Simulation summary

ScInZnSe$_3$ [#63], (110) face, thickness t = 7.5 Å by PBEsol => surface formation energy 0.46 J m⁻²
CaNi4Sn6 [I-42m] by r²SCAN+rVV10 => average DOS within approximately ±0.4 eV of the Fermi level 0.496 states/eV per atom
Pt7AlGe2 [I4/mmm], (100) surface, 7.9 Å film by r²SCAN => avg. NN distance r$_{NN}$ 2.506 Å, film thickness t from the outermost nuclear positions 6.672 Å, separation of the closest pair of atoms 2.434 Å
YTlGeBr$_6$ [#149], (11-20) face, thickness t = 14.4 Å by HSE06 => theoretical band-gap energy 4.27 eV
Pb$_2$HgO$_2$Cl$_2$ [#12], (110) face, thickness t = 11.0 Å by PBEsol => EA 3.72 eV
La$_2$AsSb [#166], Se$_\text{As}$ center, 1/7 substitution by PBEsol => substitutional energy -1.34 eV
GaAlPSb [#6] by HSE03 => theoretical widest DOS gap near the Fermi level E$_F$ 0.540 eV, theoretical HOMO-LUMO energy gap ΔE$_{HL}$ 0.540 eV
In6NAs5 [Cm] by HSE06 => theoretical HOMO-LUMO energy gap ΔE$_{HL}$ 0.028 eV
La2Pd6P [R-3m], (0001) surface, 22.6 Å film by OFR2 => E$_{vac}$ − E$_F$ 4.10 eV
BaGeP$_2$ [#122], V$_\text{Ge}^{0}$ center, 32-atom simulation cell by r²SCAN => average outward breathing displacement of the defect's nearest neighbours -0.945 Å, maximum host-atom displacement Δr$_{max}$ 1.167 Å
ZrTi$_3$V$_8$ [#156], Mg$_\text{Ti}$ center (next to 1 Ti, 12 V and 3 Zr), 1/9 substitution by r²SCAN => average DOS within approximately ±0.4 eV of the Fermi level 1.495 states/eV per atom
Ti$_3$Ta$_2$NbRu$_6$ [#107], V$_\text{Ru}^{0}$ center (site 1 of 3), 24-atom host supercell, chemical potentials taken from the elemental phases by r²SCAN+SOC (remark: doubtful: it includes the strain energy of another functional's geometry) => energy of formation 1.82 eV
La$_5$GaSe$_4$ [#87] by PBEsol => lowest ω$_{opt}$(Γ) (< 0 if imaginary) 71.66 cm-1
Hg3S2Se [P3m1] by PBEsol => volume per atom 26.5 A^3/atom
Cd$_2$Zn$_3$SSe$_4$ [#5] by Stillinger-Weber (force field) => G$_H$ 32.00 GPa, Young's modulus (Voigt–Reuss–Hill average) 82.52 GPa, ν$_H$ 0.290, longitudinal wave speed c$_L$ in a polycrystal 4.511 km s⁻¹, S-wave velocity of the polycrystalline material 2.455 km s⁻¹, Debye temperature from elastic constants 282.5 K
Co3Zn [R-3m] by PBEsol+DMFT => maximum PM-phase persistent d-shell moment 0.677 μB, maximum instantaneous local moment of a d shell 1.573 μB, quasiparticle mass enhancement factor m*/m$_b$ 2.096
As10Te3 [R-3m], neutral As-on-Te antisite (3-fold site), 52-atom cell by r²SCAN+D3(BJ) => average outward breathing displacement of the defect's nearest neighbours -0.304 Å, maximum host-atom displacement Δr$_{max}$ 0.427 Å
MoNCl$_3$ [#2], V$_\text{Cl}^{0}$ center (site 4 of 6), 40-atom simulation cell by HSE06 => theoretical widest DOS gap near the Fermi level E$_F$ 1.580 eV, theoretical HOMO-LUMO energy gap ΔE$_{HL}$ 1.037 eV, cell spin magnetic moment 1 μB
Ir$_4$Co$_5$ [#139] by LDA => magnetic moment per atom 0.60 μB/atom
Ca2ZnNAs [P4/mmm], Sb substituting for As, 1 in 6 by rev-vdW-DF2 => average DOS within approximately ±0.4 eV of the Fermi level 0.118 states/eV per atom
ScBr3, Se substituting for Br in a sheet, 16.7% Se by PBEsol (remark: doubtful) => ionisation energy 6.57 eV
Pd$_4$NiPt$_4$ [#139] by PBEsol => D$_{calc}$ 16.25 g/cc, avg. NN distance r$_{NN}$ 2.687 Å, unit cell dimension a 8.184 Å, c-axis length 3.858 Å, average distance from Ni to its 12 nearest neighbors 2.700 Å, average distance from Pt to its 12 nearest neighbors 2.723 Å
Mg2LaPt2 [I4/mmm] by r²SCAN+SOC => theoretical band-gap energy 0.00 eV
PtCoO2 [R-3m], Te substituting for Co, 1 in 7 by HSE06 (remark: doubtful: the average over energy may be far from the value at the Fermi level itself, and can even change the other way) => average DOS within approximately ±0.4 eV of the Fermi level 0.246 states/eV per atom
WMo$_3$ [#223], V$_\text{Mo}^{0}$ center, 32-atom simulation cell by PBEsol => average DOS within approximately ±0.4 eV of the Fermi level 0.693 states/eV per atom
Y3MgZnGa [Cm] by HSE06 => average DOS within approximately ±0.4 eV of the Fermi level 0.532 states/eV per atom, E$_{mix}$ (ref. Y$_3$Zn$_2$Ga and Y$_3$Mg$_2$Ga, both P-3m1) -10.62 meV/atom
CuInS$_2$ [#62], (100) face, thickness t = 6.4 Å by r²SCAN => EA 4.38 eV; vs expt.: CuInS2 (chalcopyrite, I-42d): electron affinity 4.04 eV
HMnNiO$_3$ [#36], Au$_\text{Mn}$ center, 1/4 substitution by HSE06 => theoretical widest DOS gap near the Fermi level E$_F$ 3.261 eV, theoretical HOMO-LUMO energy gap ΔE$_{HL}$ 3.261 eV, cell spin magnetic moment 4 μB, largest single-site spin moment (m$_{max}$) 3.451 μB
VMn$_2$Al$_5$ [#139], Vac$_\text{V}^{0}$ center, 32-atom host supercell, chemical potentials taken from the elemental phases by PBEsol => energy of formation 1.09 eV
Fe$_2$IrRh$_6$ [#12] by r²SCAN => unit cell dimension a 13.88 Å, b-axis length 2.696 Å, c-axis length 7.208 Å, D$_{calc}$ 12.56 g/cc, avg. NN distance r$_{NN}$ 2.636 Å, conventional unit-cell parameter β 115.4 degrees
Mg$_4$Pt$_2$GaGe [#187] by r²SCAN+rVV10 => E$_{form}$ -0.65 eV/atom
InAlBP$_3$ [#156], (11-20) face, thickness t = 9.3 Å by r²SCAN => ionisation energy 5.22 eV